Crystal & Space group & Method & Remark & Result \\
\hline
K$_3$NpO$_2$F$_5$ & No. 141 & r2SCAN & - & energy above hull 0.0 meV/atom; cohesive energy 4.74 eV/atom; density 4.21 g/cm³; formation energy with spin-orbit coupling -3.212 eV/atom \\
copper manganese americium oxide CuMnAm$_2$O$_6$ & No. 14 & r²SCAN+U & - & electrons per atom (filled shells, Am 5f) 6.2; band centre from the Fermi level (filled shells, Am 5f) -0.96 eV; electrons per atom (filled shells, O 2p) 4.9; band centre from the Fermi level (filled shells, O 2p) -4.09 eV \\
barium silver tin telluride BaAg$_2$SnTe$_4$ & No. 23 & r²SCAN+rVV10 & - & wavelength (dip in reflectance) 430 nm; reflectance (dip in reflectance) 32 % \\
CsAgInF6 & Imma & r2SCAN & - & mean Bader charge (Cs) 0.95 e; mean Bader charge (Ag) 1.30 e; mean Bader charge (In) 2.19 e; mean Bader charge (F) -0.74 e \\
Li$_2$Al$_2$SeS$_3$ & No. 5 & r2SCAN & - & gap slope with pressure -46.2 meV/GPa; calculated gap slope with log volume 2.16 eV; calculated least direct gap slope with log volume 2.16 eV; hydrostatic bulk modulus 46.7 GPa \\
AsTe$_3$ & No. 65 & r²SCAN+rVV10 & - & electrons per atom (filled shells, As 4s) 1.9; band centre from the Fermi level (filled shells, As 4s) -10.74 eV; electrons per atom (filled shells, As 4p) 3.2; band centre from the Fermi level (filled shells, As 4p) -3.49 eV; electrons per atom (filled shells, Te 5s) 1.9; band centre from the Fermi level (filled shells, Te 5s) -11.68 eV \\
intermetallic Ca$_2$Ag$_5$Zn$_2$Al & No. 127 & r2SCAN & - & plasma frequency 5.11 eV; rms Fermi velocity 7.37 ×10⁵ m/s; resistivity times mean free path 15.5 ×10⁻¹⁶ Ω m²; lowest plasma frequency 4.00 eV; highest plasma frequency 6.82 eV; resistivity times mean free path along best axis 9.84 ×10⁻¹⁶ Ω m² \\
ytterbium vanadium oxide YbV$_2$O$_6$ & No. 12 & r²SCAN+U & - & volume 11.9 Å³ per atom \\
BaSrSn6 & P-6m2 & r2SCAN & - & interband ε2 (3 eV) 17; interband ε2 (5 eV) 5.6 \\
Sr3Ni6Sb4P2 & Immm & r2SCAN & - & calculated band gap with spin-orbit coupling 0.00 eV \\
CuNiP$_2$O$_7$ & No. 5 & r²SCAN+U & - & electrons per atom (filled shells, Cu 3d) 9.2; band centre from the valence band top (filled shells, Cu 3d) -3.39 eV; electrons per atom (filled shells, Ni 3d) 8.2; band centre from the valence band top (filled shells, Ni 3d) -2.15 eV; electrons per atom (filled shells, P 3p) 1.1; band centre from the valence band top (filled shells, P 3p) -5.85 eV \\
RbZnPS$_4$ & No. 11 & r²SCAN+rVV10 & - & band centre from the valence band top (filled shells, S 3p) -2.56 eV \\
Ba$_2$PoF$_2$ & No. 139 & r²SCAN+rVV10 & - & energy above hull 0.0 meV/atom; cohesive energy 5.04 eV/atom; density 6.35 g/cm³; formation energy with spin-orbit coupling -3.261 eV/atom \\
KY3F10-type KYb$_3$F$_{10}$ & - & r2SCAN & - & electrons per atom (filled shells, K 3p) 6.0; band centre from the valence band top (filled shells, K 3p) -10.57 eV; electrons per atom (filled shells, Yb 5d) 0.9; band centre from the valence band top (filled shells, Yb 5d) -3.75 eV; electrons per atom (filled shells, Yb 4f) 13; band centre from the valence band top (filled shells, Yb 4f) -1.06 eV \\
TaMoB4 & Immm & r2SCAN & metallic, and in good metals electrons carry most of the heat & bulk over shear modulus 1.72; longitudinal sound speed 7.52 km/s; transverse sound speed 4.31 km/s; mean sound speed 4.78 km/s; Debye temperature 687 K; minimum lattice thermal conductivity 2.1 W/(m K) \\
lithium cobalt germanide LiCo$_6$Ge$_6$ & No. 191 & r2SCAN & - & electrons per atom (filled shells, Co 3d) 8.0; band centre from the Fermi level (filled shells, Co 3d) -1.68 eV; electrons per atom (filled shells, Ge 4s) 1.4; band centre from the Fermi level (filled shells, Ge 4s) -9.02 eV; electrons per atom (filled shells, Ge 4p) 2.9; band centre from the Fermi level (filled shells, Ge 4p) -3.95 eV \\